Calculated properties

According to r²SCAN, ZnPb4Se2Te3 in I-4m2 (using the ZnHg4Se2Te3 cell parameters) has a mean NN distance of 2.667 angstrom and a mean Pb-site bond distance (CN = 4) of 2.810 angstrom.

At the r²SCAN level, Rh2In3 in P-3m1 (under uniaxial strain of -2.4% in the [0001] direction, other dimensions fixed) shows a mean NN distance of 2.675 angstrom, a shortest In–neighbor distance in the first coordination shell of 2.666 angstrom and a d_max from In to its first coordination shell of 3.207 angstrom.

According to HSE06, IrN2 in P21/c (+2.4% uniaxial strain along [010], other dimensions held) has a mean NN distance of 1.626 angstrom, a shortest Ir–neighbor distance in the first coordination shell of 2.035 angstrom and a d_max from Ir to its first coordination shell of 2.155 angstrom.

At the r2SCAN+rVV10 level, W3MoSe8 in P-6m2 (+2.4% biaxial strain in the (0001) plane, other dimensions held) shows a mean NN distance of 2.548 angstrom, a shortest Se–neighbor distance in the first coordination shell of 2.545 angstrom and a d_max from Se to its first coordination shell of 2.549 angstrom.

According to r²SCAN, BaScCuSe3 in Cmcm (using the BaScCuS3 cell parameters) has a mean NN distance of 2.540 angstrom and an average Se-site bond length (first coordination sphere) of 2.458 angstrom.

According to r²SCAN, ordered GaP0.8Sb0.2 in R3m (using the In5P4Sb cell parameters) has a mean NN distance of 2.552 angstrom and a mean Ga-site bond distance (CN = 4) of 2.616 angstrom.

According to r²SCAN, Ga3In2P4Sb in Cm (using the Ga3In2As4Sb cell parameters) has a mean NN distance of 2.494 angstrom and a mean P-site bond distance (CN = 4) of 2.529 angstrom.

According to r²SCAN, Sc3Te2Se in P-3m1 (under uniaxial strain of -4.5% in the [0001] direction, other dimensions fixed) has a mean NN distance of 2.786 angstrom, a shortest Se–neighbor distance in the first coordination shell of 2.689 angstrom and a d_max from Se to its first coordination shell of 2.689 angstrom.